Calculated properties

Task: estimate the r2SCAN+rVV10//rev-vdW-DF2 result for CH3CHCHC on the Co/Si-terminated (100) surface of CoSi (remark: the same calculation in rev-vdW-DF2 missed its lab check; the slab's lower magnetic state isn't used).
Answer: formation energy (against CH4(g) and H2(g)) 4.08 eV

Task: estimate the ωB97M-V//ωB97X-D3(BJ) result for removal of a neutral NH3 fragment from HfCl3(NH3)⁺ in vacuum to leave HfCl3⁺ (remark: not checked against measurements).
Answer: dissociation energy at 0 K 2.95 eV